First-principles data

| Formula | Symmetry | System | Theory | Remark | Result |
|---|---|---|---|---|---|
| a-SiCN:H (39 at.% H, Si₃₆N₂₂C₂₈H₅₄) | - | one He atom, at the minimum-energy site of one simulation cell, centre 2.68 Å from the closest atom of the guest-free glass, closest contact He···H = 2.68 Å | PBE0-D3(BJ) on r2SCAN+rVV10 geometries | not checked against measurements; the glass is a bond-switching model | solution energy E_sol (gas-phase reference, negative = bound) -0.04 eV |
| TiAl | P4/mmm, No. 123 | N bound to the Ti vacancy, N coordinated by 2 Al and 3 Ti, vacancy formation energy included, N referenced to N₂ gas and removed Ti to elemental Ti | r2SCAN | not checked against measurements; run without spin, though r2SCAN would give the crystal moments; a site further from the vacancy may bind it more | solution energy E_sol excluding zero-point energy -0.26 eV; zero-point-corrected energy of solution ΔE_sol -0.25 eV |
| an extra Sb atom in hydrogenated amorphous silicon carbonitride (SiCN:H) with 39% H | - | charge +2, Fermi level at mid-gap, mean over cells' lowest sites | PBEsol on r2SCAN geometries | not checked against measurements; the glass is a bond-switching model | dissolution energy relative to bulk Sb 4.21 eV; solution energy referenced to the isolated Sb atom 1.11 eV |
| low-density amorphous SiO₂ | - | one CO molecule, at the minimum-energy site of one simulation cell, centre 3.02 Å from the closest atom of the guest-free glass, closest contact C···O = 3.00 Å | rev-vdW-DF2 on r2SCAN+rVV10 geometries | not checked against measurements; the glass is a bond-switching model | solution energy E_sol (gas-phase reference, negative = bound) -0.26 eV |
| RuAl | Pm3̄m, No. 221 | substitutional Pt impurity at the Ru site, Δμ_i ≤ 0 and vacancy E_f ≥ 0 as the only bounds on the rich limits, no limits from other compounds | r2SCAN | not checked against measurements | defect formation energy of dissolved Pt, Ru-rich chemical potentials, bulk Pt reference -1.49 eV; defect formation energy of dissolved Pt, Al-rich chemical potentials, bulk Pt reference -2.91 eV |
| an extra Ga atom in amorphous Ta4N5 | - | relaxed from the largest voids, mean over sites | RPBE on r2SCAN geometries | not checked against measurements; a learned potential made the glass; the glass settled further at some sites | dissolution energy relative to bulk Ga 1.36 eV |
| Ta₂AlC | P6₃/mmc, No. 194 | H interstitial, minimum-energy configuration, H uptake from H₂ gas | PBEsol on rescaled r2SCAN geometries | not checked against measurements | solution energy E_sol excluding zero-point energy 0.18 eV; solution energy E_sol with r²SCAN ZPE 0.22 eV |
| In dissolved interstitially in low-k organosilicate glass (SiCOH) with two CH3 groups for every three Si | - | net charge +1, Fermi energy at midgap, cell average over ground-state sites | PBEsol on r2SCAN geometries | not checked against measurements; the glass is a bond-switching model | dissolution energy relative to bulk In 0.97 eV; solution energy referenced to the isolated In atom -1.75 eV |
| interstitial Ru atom in organosilicate glass (SiCOH) with a single methyl group per Si | - | net charge -1, Fermi energy at midgap, cell average over ground-state sites | DD-PBE0 on r2SCAN geometries | not checked against measurements; the glass is a bond-switching model | solution energy referenced to the isolated Ru atom 1.59 eV |
| Mo | Im3̄m, No. 229 | one hydrogen atom captured by a single vacancy, H coordination: 5 Mo, incl. E_f(vacancy), H source: H₂ gas | PBEsol on rescaled r2SCAN geometries | not checked against measurements | solution energy E_sol excluding zero-point energy 2.39 eV; solution energy E_sol with r²SCAN ZPE 2.39 eV |
| AuAl2 | Fm-3m | Cl trapped at a vacancy of Au, Cl next to 8 Al, including the vacancy's formation, Cl taken from HCl with release of H2, removed Au referred to the pure element | r2SCAN | not checked against measurements; it has a very soft mode at the vacancy, so its vibrations are rough | zero-point-corrected energy of solution ΔE_sol 3.37 eV |
| TaC | Fm-3m | Zn on C's site | PBEsol on r2SCAN geometries | not checked against measurements | Zn impurity formation energy, referenced to bulk Zn and diamond 4.01 eV |
| one In atom incorporated in the a-SiC:H network with 42% H | - | charge state 0, averaged over the lowest-energy site in each cell | DD-PBE0 on r2SCAN geometries | not checked against measurements; the glass is a bond-switching model | solution energy referenced to the isolated In atom -0.05 eV |
| TiTaN₂ | I4₁/amd, No. 141 | substitutional Mo impurity at the Ta site, chemically ordered alloy | r2SCAN | not checked against measurements | solution energy of Mo relative to bulk Mo and bulk Ta 1.24 eV |
| single interstitial Mg atom in a-TiO₂ | - | net charge +2, Fermi energy at midgap, cell average over ground-state sites | HSE06 on r2SCAN geometries | not checked against measurements; a learned potential made the glass | solution energy referenced to the isolated Mg atom -7.23 eV |
| CuAl₂ | I4/mcm, No. 140 | substitutional Sn impurity at the Al site, Δμ_i ≤ 0 and vacancy E_f ≥ 0 as the only bounds on the rich limits, no limits from other compounds | PBEsol on r2SCAN geometries | not checked against measurements | defect formation energy of dissolved Sn, Cu-rich chemical potentials, bulk Sn reference 0.28 eV; defect formation energy of dissolved Sn, Al-rich chemical potentials, bulk Sn reference 0.54 eV |
| TiC | Fm-3m | B trapped at a vacancy of Ti, B next to 4 C, host C displaced off the lattice sites, including the vacancy's formation, B taken from B2H6 with release of H2, removed Ti referred to the pure element | r2SCAN+rVV10 on rescaled r2SCAN geometries | not checked against measurements | solution energy E_sol excluding zero-point energy 5.54 eV; solution energy E_sol with r²SCAN ZPE 5.21 eV |
| HfN | Fm3̄m, No. 225 | substitutional Ag impurity at the Hf site, Δμ_i ≤ 0 and vacancy E_f ≥ 0 as the only bounds on the rich limits, no limits from other compounds | optB86b-vdW on r2SCAN geometries | not checked against measurements | defect formation energy of dissolved Ag, Hf-rich chemical potentials, bulk Ag reference 4.28 eV; defect formation energy of dissolved Ag, N-rich chemical potentials, bulk Ag reference 2.62 eV |
| extra Ru atom in amorphous SiOₓ with x = 1.5 | - | net charge +1, Fermi energy at midgap, cell average over ground-state sites | r2SCAN+rVV10 on r2SCAN geometries | not checked against measurements; the glass is a bond-switching model | dissolution energy relative to bulk Ru 2.50 eV; solution energy referenced to the isolated Ru atom -4.17 eV |
| TiN | Fm3̄m, No. 225 | S bound to the N vacancy, N vacancy creation plus S insertion beside 6 Ti, chemical potentials set by S₂ gas and pure nitrogen | r2SCAN | not checked against measurements | solution energy E_sol excluding zero-point energy 2.75 eV; zero-point-corrected energy of solution ΔE_sol 2.81 eV |
| Rh | Fm3̄m, No. 225 | N interstitial, energetically preferred site, N with 6 neighboring Rh, referenced to N₂ gas | r2SCAN+rVV10 on rescaled r2SCAN geometries | the same calculation in r2SCAN missed its lab check on heats of solution | solution energy E_sol excluding zero-point energy 1.66 eV; solution energy E_sol with r²SCAN ZPE 1.67 eV |
| TiAl₃ | I4/mmm, No. 139 | substitutional Zn impurity at the Ti site, Δμ_i ≤ 0 and vacancy E_f ≥ 0 as the only bounds on the rich limits, no limits from other compounds | PBEsol on r2SCAN geometries | not checked against measurements | defect formation energy of dissolved Zn, Ti-rich chemical potentials, bulk Zn reference 2.33 eV; defect formation energy of dissolved Zn, Al-rich chemical potentials, bulk Zn reference 0.72 eV |
| Al₃Sc | Pm3̄m, No. 221 | substitutional Fe impurity at the Sc site | optB86b-vdW on r2SCAN geometries | not checked against measurements | solution energy of Fe relative to bulk Fe and bulk Sc 2.46 eV |
| amorphous hydrogenated silicon nitride (SiN:H) with 20 atomic percent hydrogen (simulation cell Si₄₄N₆₂H₂₆) | - | one CO2 molecule, at the minimum-energy site of one simulation cell, centre 2.11 Å from the closest atom of the guest-free glass, closest contact O···H = 2.07 Å | rev-vdW-DF2 on r2SCAN+rVV10 geometries | not checked against measurements; the glass is a bond-switching model; for the intact gas, which may also react with the glass | solution energy E_sol (gas-phase reference, negative = bound) -0.06 eV |